Computed values

| Formula | Space group | Case | Functional | Remark | Result |
|---|---|---|---|---|---|
| interstitial C at the (110) twin boundary in MnP-type NiSi | - | one solute atom per 0.68 nm² | RPBE | not checked against measurements; the fracture surfaces are metastable | free-surface minus interface segregation energy per solute atom (Rice-Wang, negative = embrittling), with the solute at its as-cleaved surface site -0.25 eV |
| one Ar atom on free-standing graphene with a 21.8° tilt boundary of pentagons and heptagons | - | transition-state structure for through-plane transport | r²SCAN+rVV10 | bonds of the sheet break open | absolute height relative to the sheet midplane 0.40 Å; lateral distance d_lat to the centre of the defect 0.92 Å; atoms-in-molecules (Bader) charge of the argon atom 0.16 e; closest Ar···C contact distance between guest and sheet 1.68 Å; pore expansion (mean in-plane displacement of the nearest atoms away from the guest) 0.85 Å; maximum displacement of the membrane atoms 1.92 Å |
| non-crystalline Al2O3 with 7.2 surface OH groups per square nanometer | - | reaction O-H* + MoF6 → O-MoF5* + HF at a full inhibitor layer of butylphosphonic acid (bound by BuPO3H2 + OH* → PC4H10O3* + H2O; 5.4 per nm²), 1.11 nm² of surface per supercell | r²SCAN+rVV10 | not checked against measurements; from a constrained structure, not a true saddle; one patch of a glass that a learned potential made; the reference layer relaxed to a lower form; the slab has a lower form | E_TS relative to the separated reactants 4.46 eV; E_a from the adsorbed state 4.85 eV; E_TS(inhibited) − E_TS(uninhibited), each at its best site 5.71 eV |
| the gas-phase reaction GeCl3(NHMe) → GeHCl3 + HN=CH2 | - | - | r²SCAN-D4//PBE0-D3(BJ) | not checked against measurements | Δ‡H at 298 K (one step) 298.5 kJ/mol |
| splitting of gaseous CuH⁻ into a neutral copper atom and a singly charged hydrogen anion | - | - | ωB97M-V//ωB97X-D3(BJ) | not checked against measurements | ΔE of dissociation at 0 K 2.33 eV |
| gas-phase reaction SnCl4(thf) → SnCl4 + THF | - | thf: tetrahydrofuran | a collision-limit estimate on ωB97M-V//PBE0-D3(BJ) | not checked against measurements | log10 of an upper bound on the high-pressure rate constant in s⁻¹ at 200 °C 12.1 |
| CH3 surface species on an MoSi2(112) slab (tetragonal, Si-terminated) | - | - | detailed balance with unit sticking on optB88-vdW//rev-vdW-DF2 | the same calculation in rev-vdW-DF2 missed its lab check on binding energies | log10 k_des (s⁻¹) at 200 °C -12.5; log10 k_des (s⁻¹) at 300 °C -7.5; log10 k_des (s⁻¹) at 400 °C -4.1 |
| Si–Si backbond cleavage by aqueous OH⁻ at SiF-Si in the H-terminated Si9 dimer cluster model of Si(100) | - | 3 extra explicit H2O, [etchant] = 1 M, associative pathway | ωB97M-V/SMD//B3LYP-D4 | this method missed its lab check | electronic energy of the entrance-channel complex relative to the separated-reactant asymptote -25.2 kJ/mol; electronic energy of TS1 (Si–O bond formation and H transfer) relative to the separated reactants -18.7 kJ/mol; electronic energy of INT1 (adduct) relative to the isolated reactants -101.0 kJ/mol; ΔE_el(TS2, Si–Si cleavage) vs. separated reactants -70.0 kJ/mol; INT2 electronic energy relative to infinitely separated reactants (bond broken, new substituent on the central atom) -81.1 kJ/mol; E_elec(TS3, H transfer) − ΣE_elec(isolated reactants) -59.0 kJ/mol |
| bare Si(111), with adatoms and rest atoms (2×2) | - | Hf atom (in Cl3Hf; bonded to 3 Cl, and to 2 Si of the surface) of reacted HfCl4 (split into Cl3Hf (on Si) and Cl (on Si)), coverage = 0.65/nm2 | r²SCAN ΔSCF on r²SCAN+rVV10 geometries | not checked against measurements; the real surface's full reconstruction is left out; other products may be lower; less sure, as electrons probably drifted into a level that the hole pulls down; less sure for a transition metal in a compound | hafnium 4f7/2 core-electron binding energy shift (ΔCEBE) from Hf bonded to 4 Cl in gaseous HfCl4 -3.32 eV; screening term in ΔE_B(Hf 4f7/2) relative to Hf bound to 4 Cl in HfCl4(g) -2.34 eV |
| gaseous SiMe3(SiMe3) | - | - | PBE0-D3(BJ) | - | μ 0.00 D; energy of the highest occupied molecular orbital -6.80 eV; computed E_LUMO − E_HOMO 6.50 eV; zero-point correction 582.9 kJ/mol; standard absolute molar entropy, 298 K 487 J/(mol K); harmonic ν̃ of the most intense IR band 838 cm^-1 |
| clean wurtzite ZnO(10-10) surface | - | reaction ZnCl2(NMe3)* + NMe3(g) → ZnCl2(NMe3)2* at a top Zn atom (originally bonded to 3 O), periodic surface cell, 1.34 nm² in area | ωB97M-V//r²SCAN+rVV10 | not checked against measurements; a state may be metastable | reaction energy of ligand uptake -0.65 eV |
| baddeleyite (ZrO2) | - | tellurium atom occupying an oxygen lattice site (TeO), 3-fold Zr-coordinated O site, mean distance 2.09 Å, total magnetic moment 1 μB for q = +1 and 0 μB for q = 0 | HISS + one-dimensional multiphonon theory with HSE06 coupling | it has rearranged away from the named sites; one charge is never the lowest (negative U); other routes probably dominate; such values missed their lab check badly, and real capture can be far faster | σ_n (direct multiphonon, 300 K, q = +1) 9.7e-21 cm² |
| N interstitial in a W(110)/monoclinic HfO2(010)/W(110) stack | - | N = 9.4×10¹³ cm⁻², 1.3 Å from the electrode's outermost plane at interface 1 | PBEsol | one site in one model; only its sign was checked against measurements | electron Schottky barrier shift (positive if the effective work function rises) 0.10 eV |
| aqueous Sn(OH)2F-OSn(OH)3 + HF reaction (Sn–O cleavage, SnO2 cluster model) | - | 3 added explicit waters, c(etchant) = 1 mol/L, via initial addition of the new group to the metal | ωB97M-V/SMD//B3LYP-D4 | this method missed its lab check; includes the metal's uptake of water; the metal may hold too few waters; forms with a further bridge, which can be much lower, were left out | electronic energy of the entrance-channel complex relative to the separated-reactant asymptote -163.2 kJ/mol; electronic energy of the first transition state (Sn–F bond formation with 2 hydrogen transfers) with respect to the isolated reactants -142.1 kJ/mol; electronic energy of the pre-cleavage intermediate bearing a new non-water ligand on the metal, referenced to the free reactants -198.9 kJ/mol; product complex (PC) electronic energy relative to infinitely separated reactants -182.9 kJ/mol |
| N on O's site in a stack of monoclinic HfO2(010) between TiN(001) electrodes | - | 10.0 Å from the electrode's outer plane at interface 1, in the monoclinic HfO2, at a site bonded to 3 Hf, 9.4×10¹³ per cm² | LAK | one site in one model; not checked against measurements | formation energy at the metal gate Fermi level, chemical potentials from N2 and O2 molecules 3.26 eV |
| Si (Fd-3m) with Ga on 3.12% of the Si sites (1.5×10²¹ cm⁻³) | - | periodic array of neutral dopants, at the undoped r2SCAN lattice, no spin-orbit coupling | HSE06 on r²SCAN geometries | not checked against measurements | change in VBM energy due to doping, with the host atom cores as reference 0.222 eV; Bloch spectral weight of the VB edge 93 %; proportion of the VBM wavefunction residing on Ga 8.1 %; CBM energy of the doped crystal relative to the pristine CBM, after alignment at the host cores 0.093 eV; conduction-band-edge spectral weight after doping 99 %; Ga character at the bottom of the conduction band 3.1 % |
| P-doped SnO2 (P42/mnm, 6.25% of Sn sites substituted, 1.7×10²¹ cm⁻³) | - | regularly spaced neutral dopants, constrained to the pristine r2SCAN cell, no SO coupling | r²SCAN | the same calculation in HSE06 missed its lab check | computed ΔE_g (undoped host, same electron density, jellium background) -0.012 eV; increase in the absorption threshold energy on adding the same number of electrons to the undoped host in jellium 1.813 eV; electron optical effective mass (undoped host, same electron concentration, jellium background) 0.453 mₑ; intraband plasma frequency of the pure host at equal electron doping with a homogeneous neutralizing background 2.29 eV |
| isolated K⁰–Tl⁰ atom pair | - | spin treatment: unrestricted, state: lowest found | scalar-relativistic r²SCAN | - | number of spin-up minus spin-down electrons with the atoms 0.7 Å apart 2; number of spin-up minus spin-down electrons with the atoms 0.8 Å apart 2; number of spin-up minus spin-down electrons with the atoms 0.9 Å apart 2; number of spin-up minus spin-down electrons with the atoms 1 Å apart 2; number of spin-up minus spin-down electrons with the atoms 1.1 Å apart 2; number of spin-up minus spin-down electrons with the atoms 1.2 Å apart 2 |
| borophosphosilicate glass (Si28B6P4O75, B:P:Si = 3:2:14) | - | reaction B-O + H2 → B-H + H-O of one molecule with one B-O bond, single site picked for low TS energy, d(B–O) = 1.37 Å, attacked B coordination 3 O, leaving O coordination 1 B + 1 Si, ∠B–O–Si = 129° | PBE0-D3(BJ) on r²SCAN+rVV10 geometries | the glass is a bond-switching model | computed supercell bandgap at the Γ point prior to insertion of the molecule 7.63 eV; computed band gap E_g of the simulation cell (Γ point, pre-reactive complex) 7.68 eV; computed Γ-point electronic gap of the cell in the reaction's final state 7.67 eV |
| rutile SnO2 | - | carbon atom occupying an oxygen lattice site (CO), minimum-energy configuration at every charge state | DD-r²SCAN | the supercell may bias an open shell's anisotropy; not checked against measurements | lowest principal elastic dipole moment at charge -1 and E_F = E_v (positive sign: defect expands the lattice) 10.5 eV; intermediate principal value of the elastic dipole tensor (positive = expansive) for charge state -1, Fermi level at the VBM 11.3 eV; highest principal component of the elastic dipole tensor, P_max (charge state -1, Fermi level at the valence band maximum, positive for expansion of the host) 12.2 eV |
| Gd,F-codoped polar orthorhombic ZrO2 (Pca2₁) with Gd on 3.12% of cation sites and F on 1.56% of anion sites | - | stress-free, single Zr31GdO63F special quasirandom structure, collective polarization reversal through the Pbcm intermediate with oxygen crossing the cation planes | r²SCAN+rVV10 | 4f levels left out | volume per cation site (TS) 33.30 Å³; computed E_g (at the transition state) 4.50 eV |
| an isolated pair of neutral Pd and Cs atoms | - | lowest electronic state found, head-on collision, by centre-of-mass energy | scalar-relativistic MP2 | not checked against measurements | r_min at 1 eV 1.973 Å; r_min at 3 eV 1.874 Å; r_min at 10 eV 1.695 Å; r_min at 30 eV 1.482 Å; r_min at 100 eV 1.223 Å; r_min at 300 eV 0.987 Å |
| bare W(110) | - | ordered monolayer of the carboxylic acid C13H10O2 (R-COOH → RCOO* + ½ H2, R = biphenyl-4-yl) | BEEF-vdW on rev-vdW-DF2 geometries | this kind of calculation missed its lab check; at one density or more, a carboxylate has bent over, and binds through its carbon too | optimal packing density among 3.54, 4.04 and 4.72 (lowest energy per molecule) 4.04 molecules/nm² |
| beta-Ga2O3 | C2/m | C on O's site next to interstitial H, charge -1, at a 3-fold site of O, Cs symmetry, atom: the defect's H, with 1 C as neighbours | r²SCAN | - | largest wavenumber from the one-atom partial Hessian (rest of the lattice frozen) 3065 cm^-1; Einstein wavenumber along the intermediate principal axis (all other atoms fixed) 883 cm^-1; ν̃_E (softest axis, all other atoms fixed) 849 cm^-1 |
| HfF4(100) with one added HfF4 unit | - | reaction Hf* + 4 F* + 2 PMe3(g) → HfF4(PMe3)2(g) at the added Hf atom (originally bonded to 6 F), periodic surface cell, 1.52 nm² in area | RPBE//r²SCAN+rVV10 | not checked against measurements | overall reaction energy per atom removed -0.88 eV |
| one Ca atom on free-standing monolayer 1H-MoS2 with two neighbouring empty S columns | - | - | rev-vdW-DF2 on r²SCAN+rVV10 geometries | the same calculation in r2SCAN+rVV10 missed its lab check | energy of the transition state for crossing the sheet, with the free atom as zero 0.01 eV; energy relative to an adatom on the pristine sheet at the transition state for passing through 1.36 eV |
| gas-phase dissociation AlCl2(NEtMe) → AlCl(NEtMe) + Cl | - | - | B2GP-PLYP-D3(BJ)//ωB97X-D3(BJ) | not checked against measurements | bond dissociation energy D_0 5.06 eV |
| ordered In0.125Al0.875N | #8 | titanium interstitial (Ti(i)), alloy with an ordered atomic arrangement | r²SCAN with HSE06 band edges | a lower state may be missing; less sure for a partly filled d or f shell; an unsure finite-size correction; the host's gap may be too narrow | transition level (3+/4+) above E_v 1.00 eV; transition level (3+/4+) below E_c 3.53 eV; triple donor level (2+/3+) above E_v 2.29 eV; triple donor level (2+/3+) below E_c 2.24 eV |
| shorted MFM capacitor with a Pca21 ZrO2(001) ferroelectric layer and SrVO3(001) electrodes (SrO termination) | - | 8 cation planes thick, cubic perovskite SrVO3 strained to fit the film, abrupt single-domain model, polarization counted from cubic fluorite, planes counted from the interface that the polarization points away from | r²SCAN+rVV10 | not checked against measurements; the electrode is strained by up to 6.3% | DOS(E_F) of cation plane 7 0.00027 per eV per cation; DOS(E_F) of cation plane 8 0.0080 per eV per cation |
| aqueous InCl2(H2O)-SbH2 + HCl reaction (In–Sb cleavage, InSb cluster model) | - | via initial addition of the incoming ligand to the metal, 1 M etchant as a preformed complex, 3 added explicit waters | ωB97M-V/C-PCM//B3LYP-D4 | this method missed its lab check; the metal has fewer neighbors than in many solids, so may react far more easily than its film; the metal may hold too few waters; ωB97M-V's barriers on metals are below measured ones | effective activation Gibbs energy at 25 °C (maximum rise above the lowest preceding minimum, reactants included) 94.5 kJ/mol; log₁₀(k_TST/s⁻¹) per bond (25 °C, [preassociated etchant] = 1 M) -3.8 |
| InGaZnO4 | #10 | pair made of an oxygen-site vacancy and a nitrogen atom occupying an oxygen lattice site (VO–NO), Ga and Zn ordered in rows, charge -1, on the O site with 2 Ga at 1.88 to 2.15 Å and 2 Zn at 1.97 Å and the O site with 2 Ga at 1.90 Å and 2 Zn at 1.99 to 2.34 Å, atom: N with 2 Ga at 1.86 to 1.90 Å and 2 Zn at 1.95 to 2.03 Å, part of the defect | HSE06 ΔSCF on r²SCAN geometries | such values missed their lab check | N 1s XPS chemical shift vs. N on the O site (q = -1) 0.31 eV |
| isolated Br⁰–W⁰ atom pair | - | spin treatment: unrestricted, state: lowest found | scalar-relativistic r²SCAN | - | expectation value of the S² operator with the atoms 0.35 Å apart 0.76; expectation value of the S² operator with the atoms 0.4 Å apart 0.77; expectation value of the S² operator with the atoms 0.45 Å apart 3.75; expectation value of the S² operator with the atoms 0.5 Å apart 0.78; expectation value of the S² operator with the atoms 0.6 Å apart 0.76; expectation value of the S² operator with the atoms 0.7 Å apart 0.76 |